First-principles data

According to BEEF-vdW on rev-vdW-DF2 geometries, an ordered monolayer of the thiol C6HF5S (R-SH → RS* + ½ H2, R = pentafluorophenyl) on (111) face of bare nickel (3.21 molecules per nm², 2 per cell) (remark: this kind of calculation missed its lab check; such changes were mostly too negative) has an overlayer-induced change in work function ΔW of 0.04 eV.

At the r2SCAN+rVV10 level, AlN (wurtzite), Zn content 25% and Sn content 25% of cation sites (stress-free, one quasi-random Al24Zn12Sn12N48 cell, uniform polarization reversal through the layered hexagonal structure) (remark: not checked against measurements) shows a polarization switching barrier of 293.7 meV per formula unit, an energy of the switched state relative to the initial state, with the dopant sites unchanged of -3.6 meV per formula unit and a Psp (half the switching charge along c) of 126.9 μC/cm².

At the collision-limit rate theory on ωB97M-V//ωB97X-D3(BJ) level, the homogeneous gas reaction YCl3 + SiCl2 → Y(SiCl3)Cl2 (bond insertion) (remark: this method missed its lab check on rates; no saddle was found, and the real rate may be far lower; a species has a lower isomer; may be far slower at low pressure; the bond is only partly broken in the product) shows a log10 of an upper limit on the rate constant (cm³ molecule⁻¹ s⁻¹) at 100 °C in the high-pressure limit of -9.6, a log10 of an upper limit on the rate constant (cm³ molecule⁻¹ s⁻¹) at 200 °C in the high-pressure limit of -9.5, a log10 of an upper limit on the rate constant (cm³ molecule⁻¹ s⁻¹) at 300 °C in the high-pressure limit of -9.5 and a log10 of an upper limit on the rate constant (cm³ molecule⁻¹ s⁻¹) at 400 °C in the high-pressure limit of -9.5.

According to optB88-vdW//rev-vdW-DF2, cyclo-CCHCH2CH2CHCHCH2CH adsorbed on Pt(111) (remark: the same calculation in rev-vdW-DF2 missed its lab check) has an E_f (vs. CH4(g), H2(g)) of 6.72 eV.

At the transition-state theory with Eckart tunneling on PW6B95-D3(BJ)//ωB97X-D3(BJ) level, the gas-phase protolysis Ta(N(CH3)2)5 + CH3CH(CH3)OH → Ta(CH3CH(CH3)O)(N(CH3)2)4 + HN(CH3)2 (remark: the same calculation in ωB97M-V missed its lab check on rates; overstated, as the saddle lies below the reactants) shows a log10 of the high-pressure-limit rate constant (cm³ molecule⁻¹ s⁻¹) at 100 °C of -14.1, a log10 of the high-pressure-limit rate constant (cm³ molecule⁻¹ s⁻¹) at 200 °C of -14.7, a log10 of the high-pressure-limit rate constant (cm³ molecule⁻¹ s⁻¹) at 300 °C of -15.1 and a log10 of the high-pressure-limit rate constant (cm³ molecule⁻¹ s⁻¹) at 400 °C of -15.3.

According to PBEsol on rescaled r2SCAN geometries, a freestanding 3.01-nm-thick (111)-oriented thin film of TiAl (P4/mmm, No. 123) (indices of the four-atom cell, 13 atomic layers) (remark: this method missed its lab check on elements' work functions) has a WF of 4.39 eV.

At the r²SCAN level, an O atom (neighbours Ga at 1.82 Å (which has 4 O), In at 2.16 Å (5 O), In at 2.19 Å (6 O); 3.47 Å from the defect) at an O vacancy with one H 2.3 Å away (charge +1; as H on metal; the missing O was bonded to 1 In, 1 Ga and 1 Zn; the metals nearest to the vacant site are In at 2.1 Å, Zn at 2.4 Å, Ga at 3.3 Å, In at 3.5 Å and Zn at 3.7 Å) in low-density a-InGaZnO4 model with ρ = 5.24 g·cm⁻³ (remark: such values missed their lab check; a learned potential made the glass; includes a lasting rearrangement of the glass; the sign means little, as η is near 1) shows a C_Q (e²qQ/h) of ¹⁷O of -4.32 MHz and an asymmetry parameter η of the electric field gradient tensor of 0.99.

At the HSE06 level, interstitial O near the interface of Al2O3 on GaN(0001) (5.4 Å into the GaN from interface 2, the N face, (000-1), of GaN against Al2O3, bonded to 4 Ga at charge +2, bonded to 2 Ga + 1 N at charge 0) (remark: one site in one model; includes a wider rearrangement of the stack; the defect moves or rebonds away from this site; this method missed its lab check; includes rebonding) shows a defect transition level above the valence band of GaN for charge +1 → 0, without lattice relaxation after the transition of 2.80 eV, a lattice relaxation energy following the vertical +1 → 0 transition of 1.14 eV, a defect transition level above the valence band of GaN for charge 0 → +1, without lattice relaxation after the transition of -0.18 eV, a lattice relaxation energy following the vertical 0 → +1 transition of 1.85 eV and a ΔQ = (Σ mi ΔR_i²)^½ between charge states +1 and 0 of 11.2 amu^½ Å.

According to binary-encounter-Bethe (BEB) theory on G0W0 levels//ωB97X-D3(BJ), gaseous Nb(OEt)4 (name: tetraethoxoniobium) (remark: not checked against measurements) has a σ_max (total electron-impact ionization) of 36.7 Å² and an electron energy at which the ionization cross section peaks of 78 eV.

According to HSE06 on r2SCAN geometries, SnO2 (P42/mnm, No. 136) (rutile-type structure, in shear on (001) along [010], other stresses relaxed) (remark: the same calculation in r2SCAN missed its lab check) has an ideal shear strength τ_max (estimated at the strain where the r2SCAN stress peaks) of 27.8 GPa.

According to LDA, α-In2Se3-structured In2S3 bilayer, face to face through the fourfold sides, AcBbA BcCaB → AcBbA CaAbC sliding (under a vertical pressure of 1 GPa, sites lettered from the bottom, anions in capitals) (remark: not checked against measurements; a layer's own planes slip at some shifts, so it may keep its form only by symmetry) has a Frenkel-Kontorova shear soliton energy of 0.863 eV/nm, a tensile domain wall energy (Frenkel-Kontorova model) of 1.577 eV/nm and a tensile domain wall width (Frenkel-Kontorova model) of 4.96 nm.

According to r2SCAN ΔSCF, a metal with a share of the trapped electrons at an O vacancy holding one H (charge -1; with two electrons trapped on metals) in amorphous In-Ga-Zn oxide (In:Ga:Zn = 2:1:3) (remark: not checked against measurements; a learned potential made the glass; without the cell's charged background, about 0.2 eV higher per unit of positive charge; most sites may ionize in a larger cell; some sites aren't minima in HSE06; some sites include a lasting rearrangement of the glass; most sites are probably less stable than at charge +1) has a mean shift in In 3d core-electron binding energy (ΔCEBE) across 27 sites where the atom is indium, measured from that element's average in the defect-free film of -0.40 eV, a lower end of the range of In 3d binding-energy shifts ΔEb at 27 In sites (zero at the In mean of the film without defects) of -1.12 eV, a highest indium 3d binding-energy shift among the 27 sites occupied by indium, with that element's mean in the defect-free film taken as zero of 0.09 eV, a mean shift in In 3d core-electron binding energy (ΔCEBE) across the 4 sites whose first coordination shell is 3 O, measured from the In average in the defect-free film of -0.33 eV, a mean shift in In 3d core-electron binding energy (ΔCEBE) across the 16 sites whose first coordination shell is 4 O, measured from the In average in the defect-free film of -0.39 eV and a mean shift in In 3d core-electron binding energy (ΔCEBE) across the 4 sites whose first coordination shell is 5 O, measured from the In average in the defect-free film of -0.64 eV.

According to ωB97M-V with measured sublimation enthalpies, the reaction Co(iPr-amd)2(g) → Co(s) + 2 CH3CN(g) + 5 C2H4(g) + 2 HCN(g) + 3 H2(g) (iPr-amd: N,N'-diisopropylacetamidinate) (remark: this method missed its lab check) has a ΔH_298K for the reaction of 8.67 eV.

According to LAK on r2SCAN geometries, an O atom (bonded to 3 Ga at 1.88 to 1.94 Å) in a-InGaO (In:Ga = 1:5) (defect-free, quenched sample 7) (remark: such values missed their lab check; a learned potential made the glass) has a C_Q (e²qQ/h) of ¹⁷O of 4.59 MHz.

According to GGA-PBEsol, interstitial He in anatase TiO2 (I41/amd) (in the lowest form on its migration path) (remark: not checked against measurements) has a lowest principal elastic dipole moment at charge 0 (positive sign: defect expands the lattice) of 0.2 eV, a middle principal value of the elastic dipole tensor Pij at q = 0 (positive = expands the crystal) of 2.9 eV and a largest principal value of the elastic dipole tensor in charge state 0 (positive for lattice expansion) of 4.3 eV.

At the r²SCAN level, interstitial nitrogen (N_i) diffusion in fluorite CaF2 (path: the lowest for long-range travel, charge +1) (remark: not checked against measurements) shows an Em of 0.68 eV and a pressure derivative of the migration barrier, dE_m/dP of -0.6 Å³.

At the binary-encounter-Bethe (BEB) theory on G0W0 levels//ωB97X-D3(BJ) level, gaseous IrF2Cl (name: chlorodifluoroiridium) (remark: not checked against measurements) shows a total electron-impact ionization cross section Q_ion(100 eV) of 11.2 Å², a total electron-impact ionization cross section Q_ion(200 eV) of 9.47 Å², a total electron-impact ionization cross section Q_ion(500 eV) of 5.89 Å² and a total electron-impact ionization cross section Q_ion(1000 eV) of 3.65 Å².

According to HSE06 ΔSCF, a Ga atom (bonded to 1 H at 1.57 Å and 3 O at 1.88 to 1.93 Å; bonded to the added H; 0.2 Å into the β-Ga2O3 from the interface) at interstitial H (charge -1; 1.1 Å into the amorphous Al2O3 from the interface) in a stack of amorphous Al2O3 on the (-201) surface of β-Ga2O3 (remark: atoms' shifts narrowly missed their lab check; one small model of the interface; the glass has partly ordered) has a Ga 2p BE shift vs. the same atom without the defect of -1.29 eV.

According to TASK, an N vacancy near the interface of SiO2 on Si3N4 (model 2) (2.2 Å into the amorphous Si3N4 from interface 2, at a site bonded to 3 Si) (remark: one site in one model; one charge is only metastable; the glass itself may hold the carrier; not converged with the cell's size; the same calculation in HSE06 missed its lab check) has a (+2/+1) charge transition level above the VBM of amorphous Si3N4 of -0.18 eV.

According to HSE06-D3(BJ)//r2SCAN+rVV10 with a ωB97M-V cluster correction, the reaction O-H* + SnI4 → O-SnI3* + HI (first ligand exchange) on OH-terminated α-cristobalite SiO2(101) with 4.9 OH nm⁻² as single silanols (1.63 nm² cell) (remark: r2SCAN+rVV10 missed its lab check on barriers) has a forward barrier from the adsorbed state of 1.37 eV, an energy of the transition state with respect to the infinitely separated reactants of 0.43 eV, an activation barrier for the reverse reaction, starting from the adsorbed products of 0.59 eV and an overall ΔE‡ including the desorption step (greatest rise from any state to any that follows it) of 1.37 eV.

According to HSE06 ΔSCF on r2SCAN geometries, an O atom (neighbours Ga at 1.79 Å (which has 4 O), In at 2.04 Å (5 O), In at 2.27 Å (4 O); 3.27 Å from the defect) at an O vacancy (charge 0; the missing O was bonded to 2 In and 1 Ga; nearest metals In at 1.7 Å, In at 1.9 Å, Ga at 2.0 Å, In at 3.6 Å and In at 3.8 Å) in a-InGaO (In:Ga = 2:1) (remark: not checked against measurements; a learned potential made the glass) has an EB(O 1s) − ⟨EB(O 1s, defect-free film)⟩ of -0.60 eV.

At the PBEsol ΔSCF on r2SCAN+rVV10 geometries level, an F atom (in F5W; bonded to W) of the adsorbed product of the step O-H* + WF6 → O-WF5* + HF on hydroxyl-terminated beta-Ga2O3 (010) surface carrying 5.8 OH/nm² at terminal sites and 5.8 OH/nm² at bridging sites (coverage 0.73 per nm²) (remark: its lab check passed, but had no case like this; the product may have lower forms; less sure, as electrons probably drifted into a level that the hole pulls down) shows a F 1s core-level binding energy (CLBE, from the surface's pre-adsorption vacuum level, aligned to one measured peak) of 690.01 eV.

At the r²SCAN level, cleavage on the (001) plane of BaTiO3 (P4mm) (tetragonal perovskite structure, cut between atomic planes 1.97 Å apart, with O outermost on one side and Ba on the other) (remark: in r2SCAN the structure is unstable, or nearly so, even before it's strained) shows a rigid decohesion energy at an opening of 0.15 Å of 0.060 J/m^2, a rigid decohesion energy at an opening of 0.3 Å of 0.201 J/m^2, a rigid decohesion energy at an opening of 0.45 Å of 0.383 J/m^2, a rigid decohesion energy at an opening of 0.6 Å of 0.581 J/m^2, a rigid decohesion energy at an opening of 0.8 Å of 0.846 J/m^2 and a rigid decohesion energy at an opening of 1.05 Å of 1.155 J/m^2.

At the PBEsol + harmonic transition-state theory on rescaled r2SCAN geometries and vibrations level, interstitial sulfur (S_i) diffusion in Ta2N (P-31m, No. 162) (at rest S takes a site of N and pushes that atom out, in the fastest direction, within the (001) plane, under 1 bar of S2, as if the solution stayed dilute and no compound formed) (remark: not checked against measurements; the lowest interstitial has a host atom off its site, which may take a high barrier to reach; in the undisturbed crystal it would dissolve less, bind to vacancies more strongly and perhaps move faster; one saddle of the network is mostly a move of host atoms, with an assumed prefactor; reaching this path from the most stable site may cost more) shows a log₁₀ of the permeability Φ (atoms m⁻¹ s⁻¹) at 100 °C of -32.8, a log₁₀ of the permeability Φ (atoms m⁻¹ s⁻¹) at 400 °C of -10.6 and a log₁₀ of the permeability Φ (atoms m⁻¹ s⁻¹) at 800 °C of -0.2.

At the ωB97M-V//r2SCAN+rVV10 level, the ligand transfer F* + SiCl2(CH3)2 → Cl* + SiFCl(CH3)2, which hands Cl to the added Zn atom (originally bonded to 5 F) on ZnF2(110) carrying one additional ZnF2 formula unit (1.65 nm² cell) (remark: r2SCAN+rVV10 missed its lab check on barriers; the product has a lower form) shows an Ea,overall (largest rise from any state to a later one, incl. desorption) of 1.26 eV.

According to r²SCAN, Y at the Σ3 (111)[1-10] symmetric tilt grain boundary in bcc Mo (one solute atom per 0.69 nm²) (remark: not checked against measurements) has a free-surface segregation energy, ΔE_seg^FS, relative to substitutional solute in bulk Mo, with the solute where cleavage leaves it (negative = segregation favored) of -1.57 eV.

According to r2SCAN+rVV10//rev-vdW-DF2, the reaction CH3CH2OH* → CH3CHOH* + H* on Ir(111) precovered with 7.8 Cl per nm² (1.03 nm² cell) (remark: the same calculation in rev-vdW-DF2 missed its lab check on clean surfaces' barriers; the layer rearranges into a higher form than its reference, and a lower one may exist; the search may have missed a lower arrangement of the layer; the barrier may be too low, as DFT didn't follow the whole path) has a forward activation barrier from the adsorbed reactant of 1.17 eV.

According to r²SCAN, an aluminum atom occupying a zirconium lattice site next to a gallium atom occupying a hafnium lattice site in ordered Hf0.5Zr0.5O2 (Pc, No. 7) (polar orthorhombic phase, Hf and Zr in alternate (001) planes, charge -2) (remark: such values missed their lab check) has an initial-state O 1s core-level binding energy shift relative to the pristine crystal for an atom 2.9 Å from the defect center (higher value of 2 inequivalent site types at that distance) of -0.45 eV, an initial-state O 1s BE shift vs. pristine bulk (one atom, 3.0 Å from defect center) of -0.18 eV, an initial-state O 1s BE shift vs. pristine bulk (one atom, 3.1 Å from defect center) of -0.20 eV, an initial-state O 1s BE shift vs. pristine bulk (one atom, 3.2 Å from defect center) of -0.53 eV, an initial-state O 1s BE shift vs. pristine bulk (one atom, 3.6 Å from defect center) of -0.32 eV and an initial-state O 1s BE shift vs. pristine bulk (one atom, 4.2 Å from defect center) of -0.67 eV.

According to r2SCAN ΔSCF on r2SCAN+rVV10 geometries, an I atom (bonded to Si, and to Al of the surface) of intact adsorbed SiH2I2 on am-Al2O3 with a surface F concentration of 7.2 at./nm² (coverage 0.90 per nm²) (remark: not checked against measurements; one small patch, and a learned potential made the glass; the surface is metastable, as it has a lower form) has an I 3d5/2 XPS chemical shift referenced to the I atom bonded to Si in the free SiH2I2 molecule of 0.46 eV, an initial-state term of ΔEB(I 3d5/2) relative to I attached to Si in SiH2I2 gas of 1.35 eV and a core-hole screening part of the I 3d5/2 CLS relative to I bonded to Si in an isolated SiH2I2 molecule of -0.89 eV.

At the RPBE-D3(0) on r2SCAN+rVV10 geometries level, one S atom on free-standing monolayer h-BN, four-atom hole around one N (that N and its three neighbours removed) (remark: r2SCAN+rVV10 missed the one such barrier measured; bonds of the sheet break open; the top is no saddle, but the path's highest minimum; only between two bound sites, not for getting free; leaving the opening costs more; partly strain, at r2SCAN+rVV10's lattice constant) shows a penetration barrier through the sheet from the landing site of 0.00 eV and an activation energy for passage through the sheet from the lowest-energy site of 0.04 eV.

At the PBEsol on r2SCAN+rVV10 geometries level, a free-standing (100) film of 6 cation layers cut from antipolar orthorhombic (Pbca) ZrO2 (indexed on a 10.1 × 5.3 × 5.1 Å cell, with 2 HF taken up on each face per 27 Å² cell) (remark: not checked against measurements; the bare film is only metastable) shows a binding energy per adsorbed HF relative to the pristine film (negative for favorable binding) of -2.130 eV.

According to LAK on r2SCAN geometries, an O atom (bonded to 3 Ga and 1 Zn; 2.94 Å from the defect) at an O vacancy (charge +2; the missing O was bonded to 2 Ga and 1 Zn; nearest metals Ga at 2.3 Å, Zn at 2.4 Å, Ga at 2.6 Å, Ga at 3.5 Å and Ga at 3.6 Å) in amorphous 1:4:1 indium-gallium-zinc oxide (remark: such values missed their lab check; a learned potential made the glass) has a C_Q (e²qQ/h) of ¹⁷O of 4.20 MHz.